1. molybdenite (molybdenum disulfide) (space group P6$_{3}$/mmc), Se$_{S}$, 2H polytype, at the measured lattice, charge 0, atom: Mo with 5 S at 2.40 Å and 1 Se at 2.52 Å, 2.5 Å from the defect: r2SCAN meta-GGA net Bader charge on Mo in the ground state 1.20 e, defect-induced change in the Bader charge on molybdenum -0.04 e